First-principles data

Within PBEsol, Pca2₁ ZrO₂ with 6.25% Ta on cation sites and 3.12% N on anion sites (stress-free, one Zr₃₀Ta₂O₆₂N₂ SQS, most favourable unconstrained ferroelectric reversal path identified in a cell of 32 f.u.) (remark: not checked against measurements) is found to have an energy barrier to polarisation reversal, ΔE_b of 41.8 meV per formula unit.

Within r2SCAN+rVV10, Pca2₁ ZrO₂ with 6.25% Al on cation sites and 3.12% H on anion sites (zero stress, single Zr₃₀Al₂O₆₂H₂ SQS cell, homogeneous polarization switching with polar and spacer layers interchanged) (remark: not checked against measurements) is found to have an energy barrier to polarisation reversal, ΔE_b of 40.3 meV per formula unit, an energy of the switched state referenced to the as-built state, dopants staying on the same sites of 32.6 meV per formula unit and a ½ΔP on switching, c-axis component of 45.8 μC/cm2.